Simulation summary

Task: estimate the the study of a defect (r²SCAN+rVV10, against HSE06's band edges) result for antimony replacing tellurium (Sb_Te) in CuHgInTe3 in C222_1.
Answer: defect formation energy E_f (EF at midgap, most favorable chemical potentials) 0.58 eV

Q: What does r2SCAN give for HfMn in Fd-3m?
A: The formation enthalpy is -0.1 eV/atom.

Q: What does r²SCAN+rVV10 give for La2Rh2In in P4/mbm?
A: The G-modulus is 27 GPa and the E is 74 GPa.

Task: estimate the r2SCAN result for the (010) facet of Ba5Sb2O2 in Pnma.
Answer: surface energy γ 0.4 J m⁻²

Q: What does r2SCAN give for Zn2PN3 in Cmc2_1?
A: The net spin moment is 0.0 μB/atom.

Q: What does PBEsol give for NaRh4As12 in Im-3?
A: The mass density is 7.20 g cm⁻³, the energy relative to competing phases is -4 meV atom⁻¹ and the DOS(EF) is 0.33 per eV per atom.

Q: What does r2SCAN give for Ba3MgO in Pm-3m?
A: The volume is 35 Å³/atom.

Task: estimate the r2SCAN result for Ru4Ir5 in I4/mmm.
Answer: mass density 18.14 g cm⁻³, energy relative to competing phases 27 meV atom⁻¹, cohesive energy 6.78 eV/atom and DOS(EF) 0.87 per eV per atom

Task: estimate the HSE06 result for Tl2TiO3 in Pnma.
Answer: calculated electronic band gap 2.8 eV

Q: What does r2SCAN give for the (105) facet of Mg2Ag5Ga3 in P4/mmm?
A: The surface energy γ is 0.8 J m⁻².

Q: What does a search for hops corrected in HSE06 (with a learned potential, which alone relaxed some or all structures) give for ferroelectric LiNbO3 in R3c?
A: The energy barrier for interstitial hydrogen migration in three dimensions with the HSE06 hybrid functional is 0.816 eV.

Task: estimate the r2SCAN result for the (331) facet of Fe2VSi in Fm-3m.
Answer: work function Φ 4.1 eV